Simulation summary

Crystal; Space group; Case; Theory; E_strain [meV/atom]; Stress along the uniaxial loading direction (positive for tension) [GPa]
ZnTe; P6422; -1.6% uniaxial deformation along [1-100]; r²SCAN; 1.570; -1.240